First-principles data

According to HSE12s, CaYRhGa [Amm2] has a DOS near EF (about ±0.2 eV) of 0.573 states/eV per atom and an average vF of 4.511 10⁵ m/s.
At the r2SCAN+rVV10 level, the (100) surface of monoclinic Co3Pd2Pt [C2/m, no. 12] (film thickness 10.9 Å) shows a DOS near EF (about ±0.2 eV) of 0.892 states/eV per atom, a degree of spin polarisation around EF of -68.85 % and a maximum local spin moment of 2.194 μ_B.
According to DFT (r2SCAN), the (100) surface of tetragonal CaRuSn [P4/nmm, no. 129] (film thickness 9.0 Å) has a DOS near EF (about ±0.2 eV) of 0.533 states/eV per atom.
According to r2SCAN+rVV10, the (100) surface of tetragonal MgNiSi [P4/nmm, no. 129] (film thickness 5.8 Å) (remark: doubtful) has a DOS near EF (about ±0.2 eV) of 0.460 states/eV per atom.
According to hybrid DFT (HSE06), the (100) surface of RhAu8 [I4/mmm] (8.6 Å film) (remark: doubtful) has a DOS near EF (about ±0.2 eV) of 0.256 states/eV per atom.
According to r2SCAN+SOC, the (100) surface of monoclinic Ag8Au3 [C2/m, no. 12] (film thickness 8.7 Å) (remark: doubtful) has a DOS near EF (about ±0.2 eV) of 0.283 states/eV per atom.
At the hybrid DFT (HSE06) level, the (10-11) surface of HfCu2 [P6/mmm] (6.7 Å film) shows a DOS near EF (about ±0.2 eV) of 0.516 states/eV per atom.
At the r2SCAN+SOC level, the (100) surface of tetragonal CGeSi [I41md, no. 109] (film thickness 10.0 Å) shows a DOS near EF (about ±0.2 eV) of 0.251 states/eV per atom.
At the HSE12s level, orthorhombic GaIr2Ni5 [Fmmm, no. 69] shows a DOS near EF (about ±0.2 eV) of 0.706 states/eV per atom.
At the r2SCAN+SOC level, the (0001) surface of rhombohedral Au [R-3m, no. 166] (film thickness 14.3 Å) shows a DOS near EF (about ±0.2 eV) of 0.309 states/eV per atom.
At the DFT-LDA level, tetragonal IrRhTi4 [P4/mmm, no. 123] shows a DOS near EF (about ±0.2 eV) of 0.445 states/eV per atom.
According to optB88-vdW, the (110) surface of YAuAgAl [F-43m] (4.8 Å film) (remark: doubtful) has a DOS near EF (about ±0.2 eV) of 0.588 states/eV per atom.
At the DFT-LDA level, the (110) surface of NiCu2Zn3 [P4/mmm] (3.7 Å film) (remark: doubtful) shows a DOS near EF (about ±0.2 eV) of 0.433 states/eV per atom.
According to DFT (PBEsol), the (10-10) surface of hexagonal Ta2Zr [P63/mmc, no. 194] (film thickness 9.6 Å) has a DOS near EF (about ±0.2 eV) of 1.300 states/eV per atom.
At the DFT (r2SCAN) level, the (010) surface of MgTi4N5 [Immm] (6.3 Å film) shows a DOS near EF (about ±0.2 eV) of 0.293 states/eV per atom.
At the hybrid DFT (HSE06) level, tetragonal Ag2Zr [I4/mmm, no. 139] shows a DOS near EF (about ±0.2 eV) of 0.292 states/eV per atom and an average vF of 2.902 10⁵ m/s.
According to HSEsol, hexagonal NbRu3 [P63/mmc, no. 194] has a DOS near EF (about ±0.2 eV) of 0.901 states/eV per atom.
At the hybrid DFT (HSE06) level, the (010) surface of monoclinic CoNi3Pt2 [Cm, no. 8] (film thickness 7.9 Å) shows a DOS near EF (about ±0.2 eV) of 0.226 states/eV per atom, a degree of spin polarisation around EF of -17.48 % and a maximum local spin moment of 2.330 μ_B.
According to DFT (r2SCAN), the (100) surface of monoclinic C6Ti3V2Zr [C2/m, no. 12] (film thickness 13.7 Å) has a DOS near EF (about ±0.2 eV) of 0.387 states/eV per atom.
According to TM, the (100) surface of Ag2In3 [C2/m] (9.0 Å film) has a DOS near EF (about ±0.2 eV) of 0.450 states/eV per atom.
At the HSEsol level, the (100) surface of BaScSi [P4/nmm] (7.2 Å film) shows a DOS near EF (about ±0.2 eV) of 0.431 states/eV per atom.
At the vdW-DF-cx level, the (110) surface of cubic CoMgRuSi [F-43m, no. 216] (film thickness 8.2 Å) shows a DOS near EF (about ±0.2 eV) of 0.977 states/eV per atom.
At the DFT-LDA level, the (110) surface of LaSc2Al3 [P4/mmm] (4.9 Å film) shows a DOS near EF (about ±0.2 eV) of 0.805 states/eV per atom.
At the DFT (PBEsol) level, the (010) surface of orthorhombic As2La3P [Immm, no. 71] (film thickness 12.1 Å) shows a DOS near EF (about ±0.2 eV) of 0.053 states/eV per atom.
At the DFT (PBEsol) level, the (110) surface of Ta4MoVC6 [C2/m] (8.8 Å film) shows a DOS near EF (about ±0.2 eV) of 0.519 states/eV per atom.
At the PBEsol+SOC level, tetragonal Hf2MnRh [P4/mmm, no. 123] shows a DOS near EF (about ±0.2 eV) of 0.266 states/eV per atom.
According to DFT (PBEsol), the (110) surface of tetragonal IrPtW2 [P4/mmm, no. 123] (film thickness 3.9 Å) (remark: doubtful) has a DOS near EF (about ±0.2 eV) of 0.640 states/eV per atom.
At the DFT (PBEsol) level, the (100) surface of orthorhombic AlHf2Si2 [Immm, no. 71] (film thickness 7.7 Å) shows a DOS near EF (about ±0.2 eV) of 0.596 states/eV per atom.
At the DFT (PBEsol) level, the (100) surface of NbPd [C2/m] (13.6 Å film) shows a DOS near EF (about ±0.2 eV) of 0.951 states/eV per atom.
According to DFT (PBEsol), the (111) surface of cubic Cu3Zn [Pm-3m, no. 221] (film thickness 4.2 Å) (remark: doubtful: the k-mesh, or the interpolation on it, may be too coarse) has a DOS near EF (about ±0.2 eV) of 0.378 states/eV per atom.
At the optB86b-vdW level, the (100) surface of YMn2Si2 [I4/mmm] (3.8 Å film) shows a DOS near EF (about ±0.2 eV) of 0.841 states/eV per atom and a maximum local spin moment of 2.538 μ_B.
At the hybrid DFT (HSE06) level, TiV2NiSi2 [R-3m] shows a DOS near EF (about ±0.2 eV) of 0.438 states/eV per atom.